WC run on Sb4SiSe4S4 (space group Imm2) finished: V/N = 27.0 A^3/atom
DFT-HSE06 run on PbClI (space group P4/nmm), (100) surface, 11.8 Å film finished: theoretical electronic band gap = 3.27 eV
DFT-PBEsol run on TiSiO4 (space group I4_1/a) (remark: doubtful: it relaxed to a cell whose proportions differ from the given one's by over 8%) finished: V/N = 8.8 A^3/atom
r²SCAN+rVV10 run on NaInSi2O6 (space group C2/c), Al substituting for Si, 1 in 8 finished: total magnetic moment per cell = 1 Bohr magnetons, highest spin magnetic moment among all atomic sites = 0.642 Bohr magnetons